First-principles data

| crystal | space group | method | remark | result |
|---|---|---|---|---|
| monoclinic C2H10Cl2N2 | P21/c, No. 14 | r2SCAN+rVV10 | - | E_form -0.49 eV atom⁻¹ |
| orthorhombic Cl1 O4 P1 U1 | Cmcm, No. 63 | r2SCAN+U | - | number of electrons in occupied 6d states per U atom 1.4; DOS-weighted average of E − E_VBM over occupied U 6d states -4.85 eV; number of electrons in occupied 5f states per U atom 2.6; DOS-weighted average of E − E_VBM over occupied U 5f states -0.97 eV; number of electrons in occupied 3p states per P atom 1.0; DOS-weighted average of E − E_VBM over occupied P 3p states -6.62 eV |
| C4H8Cl2O2Sn | P21/c | r2SCAN+rVV10 | - | m_e* (2° from [10−1]) 0.73 m_e; conduction-band effective mass 24° off the bc-plane normal 1.3 m_e; effective electron mass in the b direction 4.2 m_e |
| monoclinic N2 Np1 Sm1 Te1 | P21/m, No. 11 | DFT-HSE06 | 4f levels left out | computed energy gap 0.81 eV |
| monoclinic Au1 Ca8 Mg2 | C2/m, No. 12 | DFT-r2SCAN | - | first-neighbor distance r(Ca–Au) 2.93 Å; first-neighbor distance r(Ca–Mg) 3.37 Å |
| orthorhombic Ga3 La2 Pd5 | Ibam, No. 72 | DFT-r2SCAN | - | average Bader volume of La 21.5 Å^3; average Bader volume of Pd 21.0 Å^3; average Bader volume of Ga 15.3 Å^3 |
| tetragonal In2 Nb1 Ti3 | P4/mmm, No. 123 | DFT-r2SCAN | - | average imaginary part of the interband relative permittivity (800–2500 nm) 36 |
| SrCa2SnBr8 | P2/m | r2SCAN+rVV10 | - | m_e* 0.98 m_e |
| monoclinic Co4 Ga3 Sc2 | C2/m, No. 12 | DFT-r2SCAN | - | ρλ along the worst axis 58.0 ×10⁻¹⁶ Ω m² |
| Na5AgGe2S7 | C2/c | DFT-r2SCAN | - | effective electron mass in the b direction 0.37 m_e; m_e* (18° from [10−1]) 0.39 m_e; m_e* (9° from [101]) 0.47 m_e |
| orthorhombic Ag1 Cu2 Pd2 Y1 | Imm2, No. 44 | DFT-r2SCAN | - | spectral width of the indefinite-permittivity range 0.00 eV; average imaginary part of the interband relative permittivity (800–2500 nm) 39 |
| monoclinic C19H11NO2 | Pc, No. 7 | r2SCAN+rVV10 | - | E_hull 266 meV atom⁻¹; E_coh 5.55 eV atom⁻¹; volumetric mass density 1.48 g/cm³ |